Simulation summary

GGA-PBEsol predicts that orthorhombic CaPd2 (Imma) (remark: without LO-TO splitting) has a highest optical phonon frequency at Γ of 217 cm⁻¹. rVV10 predicts that rocksalt lead monoselenide (Fm-3m) (-1% biaxial strain in the (110) plane) has a lowest optical phonon frequency at Γ (imaginary shown as negative) of 38.70 cm⁻¹.